Simulation summary

PBEsol predicts that K2Li2Se4Ti in C2/m has a Debye characteristic temperature from elastic data of 280.6 K. PBEsol predicts that Ag4KRbTe4Tl2 in C2/m has a Debye characteristic temperature from elastic data of 155.9 K. PBEsol predicts that AgInSe2O8 in C2/m has a Debye characteristic temperature from elastic data of 268.8 K. PBEsol predicts that BClLa2 in R-3m has a Debye characteristic temperature from elastic data of 265.2 K. PBEsol predicts that ScW5 in Cmmm has a Debye characteristic temperature from elastic data of 326.0 K. PBEsol predicts that BIn2Sb3 in I-4m2 has a Debye characteristic temperature from elastic data of 211.1 K. LDA gives PbFCl-type lanthanum fluoride selenide in P4/nmm a Debye characteristic temperature from elastic data of 322.8 K. SevenNet-0 (machine-learned potential) gives BrClI2K2Mg in Immm a Debye characteristic temperature from elastic data of 150.5 K. PET-OMAD-S (machine-learned potential) gives AlY2Zn in Amm2 a Debye characteristic temperature from elastic data of 293.7 K. HSE06 predicts that Ir2TaV in I-4m2 has a Debye characteristic temperature from elastic data of 302.0 K. PET-OMat-S (machine-learned potential) predicts that BaSrWMoO8 in I-4 has a Debye characteristic temperature from elastic data of 284.3 K. PBEsol predicts that Ni2CuAl in P4/mmm has a Debye characteristic temperature from elastic data of 510.9 K. HSE06 predicts that Ag2AuSn in P4/mmm has a Debye characteristic temperature from elastic data of 172.3 K. HSE06 gives Sc2YAl2N5 in R3m a Debye characteristic temperature from elastic data of 826.4 K. PBEsol gives HgMgSeTe in Cm a Debye characteristic temperature from elastic data of 154.0 K. HISS predicts that LaPd2Si in R-3m has a Debye characteristic temperature from elastic data of 219.2 K. PBEsol predicts that Mg2CuAlSe4 in I-42m has a Debye characteristic temperature from elastic data of 258.2 K. LDA predicts that GaKS4Si in I-4 has a Debye characteristic temperature from elastic data of 284.5 K. PBEsol predicts that CdHg3Se3Te in Cm has a Debye characteristic temperature from elastic data of 145.8 K. HSE06 gives PtPd2Cu in P4/mmm a Debye characteristic temperature from elastic data of 275.3 K. r²SCAN gives La10NP in P2/m a Debye characteristic temperature from elastic data of 140.0 K. PBEsol predicts that H6RhY in R-3m has a Debye characteristic temperature from elastic data of 518.0 K. PBEsol gives HI2Rb in I4/mcm a Debye characteristic temperature from elastic data of 115.2 K. MACE-MPA-0 (machine-learned potential) predicts that Gd3HfO in P-4m2 has a Debye characteristic temperature from elastic data of 244.4 K.